Computed values

C₅Si₃TiW in P3m1, #156, neutral V_C defect (next to 1 Si and 3 Ti), 40-atom supercell, referenced to the pure elements by DFT (PBEsol) -> formation energy E_f 1.25 eV
MgLa2FeO6 in R-3, neutral O vacancy, 40-atom cell, from the pure elements by r2SCAN meta-GGA -> formation energy E_f 2.18 eV
ordered W₀.₇₅Mo₀.₂₅SSe₀.₅Te₀.₅ in P3m1, #156, neutral Mo_Se defect (site 2 of 2), 36-atom supercell, referenced to the pure elements by PET-OMat-S (machine-learned potential) (remark: doubtful: it includes the strain energy of another functional's geometry) -> formation energy E_f 4.60 eV
niobium germanide Nb₁₀Ge₇ in P3̄1m, #162, neutral V_Nb defect (site 1 of 3), supercell size: 34 atoms, chemical potential limit: Nb-rich by HSE06 hybrid DFT (remark: doubtful: it includes the strain energy of another functional's geometry) -> formation energy E_f 2.08 eV
AsSc₄Te₄ in C2/m, #12, neutral V_Te defect (4-fold site), 27-atom supercell, referenced to the pure elements by r2SCAN+SOC (remark: doubtful: it includes the strain energy of another functional's geometry) -> formation energy E_f 3.46 eV
Mg3Zr2Ga3 in Pmmm, neutral Mg vacancy (site 2 of 3), 32-atom cell, from the pure elements by PET-MAD-S 1.6 (machine-learned potential) -> formation energy E_f 0.95 eV
PtAuBi₂ intermetallic in R3̄m, #166, neutral V_Bi defect, 28-atom supercell, referenced to the pure elements by HSE06 hybrid DFT (remark: doubtful: it includes the strain energy of another functional's geometry) -> formation energy E_f 1.19 eV
indium gallium aluminum phosphide In₄GaAlP₆ in P3m1, #156, neutral V_P defect (site 4 of 6), 48-atom supercell, referenced to the pure elements by r2SCAN meta-GGA -> formation energy E_f 3.51 eV